Computed values

Formula, Space group, Case, Method, Remark, q_min (lowest stable charge state) [e]
InAlP2, P-4m2, Rh on Al's site, r²SCAN with HSE06 band edges, -, -2
bixbyite scandium(III) oxide, -, "Sr at the Sc position, site 8a, first coordination shell 6 × O, average site–O distance 2.12 Å", HSE06, a lower state may be missing; not checked against measurements, -1
YAG (yttrium aluminium garnet), #230, Fe interstitial, DD-RSH-CAM, a lower state may be missing; a further charge may be stable; this method missed its lab check, -1